Calculated properties

crystal & system & functional & remark & Zn 1s XPS binding energy shift (initial-state approximation) referenced to the mean of all Zn sites in the defect-free film [eV] & initial-state zinc 1s core-electron binding energy minus that of the same atom without the defect [eV] \\
\hline
amorphous indium-zinc oxide (1:5 In:Zn) & Zn atom (bonded to 4 O; 3.32 Å from the defect) at an O vacancy (charge +2; the missing O was bonded to 4 Zn; nearest metals Zn at 1.9 Å, Zn at 2.0 Å, Zn at 2.1 Å, Zn at 2.9 Å and Zn at 3.3 Å) & r²SCAN & not checked against measurements; a learned potential made the glass; without the cell's charged background, about 0.2 eV higher per unit of positive charge; with the core hole its sign may differ & 0.12 & 0.07 \\